Calculations on ZnSi2S (space group R3m) (temperature: 300) with Boltzmann equation in PET-MAD, on a structure that the potential relaxed and DFT didn't yield a mean lattice thermal conductivity at 300 K by the Boltzmann equation in a learned potential of 22.86 W/(m K), a lattice thermal conductivity in its best direction at 300 K by the Boltzmann equation in a learned potential of 24.67 W/(m K), a lattice thermal conductivity in its worst direction at 300 K by the Boltzmann equation in a learned potential of 19.25 W/(m K), a ratio of the best direction's lattice thermal conductivity to the worst's at 300 K by the Boltzmann equation in a learned potential of 1.28, a mean lattice thermal conductivity with one isotope of each element at 300 K by the Boltzmann equation in a learned potential of 24.15 W/(m K) and a mean width of the phonons, as a share of their frequency, at 300 K by the Boltzmann equation in a learned potential of 0.79 %.

Calculations on Zn2Sc3SbS8 (space group R-3m) (start: HSE06, carriers: holes) with G₀W₀@HSE06, with spin-orbit coupling where it matters, averaged at 300 K, over all directions yield a mean hole mass by G0W0 of 0.70 mₑ.